First-principles data

formula, system, theory, remark, result
Sn diffusion along the coincidence interface of Rh(111) with Si-terminated 3C-SiC(111), "matched at 4:3 surface cells, rotated by 30°, SiC strained by 0.7% and 0.7%", GGA-PBEsol, the same calculation in r2SCAN missed its lab check; an idealized interface, substitutional Sn energy relative to the most stable Sn site there 0.00 eV; energy of the Sn–vacancy complex on Rh sites above the most stable Sn configuration there 1.35 eV
Sn diffusion along the Rh(111)/Al-terminated α-Al2O3(0001) coincidence interface, "matched at 3:1 surface cells, rotated by 30°, Al2O3 strained by -2.2% and -2.2%", GGA-PBEsol, the same calculation in r2SCAN missed its lab check; an idealized interface; the cell's two interfaces act on each other across the thin layer, substitutional Sn energy relative to the most stable Sn site there 0.00 eV